crystal & system & theory & remark & result \\
\hline
2H-WSe$_2$:Cl (P63/mmc, 6.25% Se-site substitution, [Cl] = 2.0×10²¹ cm⁻³) & bulk layered crystal, periodic array of neutral dopants, at the undoped r2SCAN+rVV10 lattice, no spin-orbit coupling & LAK on r²SCAN+rVV10 geometries & not checked against measurements & shift on doping of the fourth-lowest level into which the conduction band edge splits (majority spin) 0.589 eV; spectral weight of the fourth-lowest level into which the conduction band edge splits (majority spin) 8 % \\
4H-SiC (P63mc) doped with lead to 3.0×10²¹ cm⁻³ (6.25% of the silicon sites) & periodic array of neutral dopants, site beside 4 C (hexagonal), at the undoped r2SCAN lattice, site symmetry 3m, no spin-orbit coupling & HSE06 on r²SCAN geometries & not checked against measurements; another form is close in energy, and other methods may prefer it & doping shift of the fourth-lowest component of the split conduction band edge 0.486 eV; spectral weight, fourth-lowest split CBM level 10 % \\
3C-SiC crystal (F-43m) with 1.5×10²¹ manganese atoms per cubic centimeter incorporated on 3.12% of its carbon sites & periodic array of neutral dopants, at the undoped r2SCAN lattice, site symmetry m, no spin-orbit coupling & LAK on r²SCAN geometries & not checked against measurements; another form is close in energy, and other methods may prefer it & shift on doping of the fourth-lowest level into which the conduction band edge splits (minority spin) 0.338 eV; spectral weight of the fourth-lowest level into which the conduction band edge splits (minority spin) 42 % \\